We ran B2GP-PLYP-D3(BJ)//ωB97X-D3(BJ) on the gas-phase dissociative ionization e⁻ + ZnMe(CH2SiMe3) → ZnMe + CH2SiMe3⁺ (rearranged) + 2 e⁻ (remark: not checked against measurements) and found that its 0 K thermochemical threshold energy is 9.62 eV.